Computed values

compound	space group	system	method	work function [eV]
tetragonal Ni₂Mg₃	P4/mbm	(201)-oriented surface, spin polarisation off	r2SCAN	3.57